First-principles data

Formula & Case & Functional & Remark & Result \\
\hline
amorphous SiO$_2$ with a surface OH density of 4.1 nm⁻² & band of the O-H stretch of hydrogen-bonded OH bonded to Si (the lower in wavenumber of 2 such; one mode per cell) at the reacting site before the step O-H* + Hf(NEtMe)4 → O-Hf(NEtMe)3* + HNEtMe, in-plane cell area of 1.5 nm² & rev-vdW-DF2 & such values missed their lab check in r2SCAN+rVV10; one small patch, and a learned potential made the glass & harmonic vibrational wavenumber ν̃ 3288 cm⁻¹ \\
otherwise H-covered Si(001)-2×1 & band of the symmetric B-H stretch of BH2 bonded to Ge and Si (one mode per cell) at the reacting site after the step B2H6(g) → BH3* + BH3(g) (at the two atoms of one dimer (bare Si and bare Ge)), 2.4 nm² cell & r²SCAN+rVV10 & the product may have lower forms & harmonic vibrational wavenumber ν̃ 2528 cm⁻¹; anharmonic frequency (Morse estimate) 2425 cm⁻¹; harmonic frequency with H replaced by D 1823 cm⁻¹ \\